HSE06 run on diamond cubic silicon, scandium on a lattice site (ScSi), charge 0, spin 1/2, about Cs symmetry, nucleus: Si with 4 Si at 2.32 to 2.36 Å, 2.32 Å from the atom with the most spin, mean of 2 alike (remark: sensitive to the k-mesh; rough, as it's sensitive to the k-mesh; the isotropic part lacks core polarization) finished: isotropic part of the ²⁹Si hyperfine tensor = 7.01 MHz, ²⁹Si anisotropic hyperfine parameter b (with A∥ = a + 2b) = -2.71 MHz
r²SCAN on HSE06 geometries run on α-quartz silica (space group P3₂21, no. 154), germanium dopant on a silicon site adjacent to a carbon dopant on a silicon site (GeSi–CSi), charge +1, spin 1/2, about C1 symmetry, nucleus: Si with 4 O at 1.61 Å, 4.12 Å from the atom with the most spin (remark: the isotropic part lacks core polarization) finished: isotropic part of the ²⁹Si hyperfine tensor = -0.71 MHz, ²⁹Si anisotropic hyperfine parameter b (with A∥ = a + 2b) = -0.34 MHz